Simulation summary

PBEsol gives SrPtP2 (P2/m) a mean bond length between the P site and its 3 nearest neighbours of 2.337 angstrom.